| compound | space group | method | remark | ω_max(Γ) [cm-1] |
|---|---|---|---|---|
| GaAl2Bi3 | P3m1 | optPBE-vdW | without LO-TO splitting | 282 |
| Ru4OsCrTi6 | Immm, #71 | PET-OMat-S (machine-learned potential) | without LO-TO splitting | 323 |